Computed values

r2SCAN ΔSCF on r2SCAN+rVV10 geometries gives a surface Zn atom (bonded to 3 O, and to Cl of the adsorbate; 1.6 Å below the adsorbate-free surface's top heavy atom) beside intact adsorbed ZnCl2 on bare a-InGaZnO₄ surface (0.86 nm⁻² coverage) (remark: its lab check passed, but had no case like this; one small patch, and a learned potential made the glass) a core-level Zn 2p3/2 binding-energy shift (relative to the substrate's own line) of 0.65 eV, an initial-state part of the Zn 2p3/2 shift (relative to the substrate's own line) of 0.57 eV and a final-state (screening) part of the Zn 2p3/2 shift (relative to the substrate's own line) of 0.08 eV.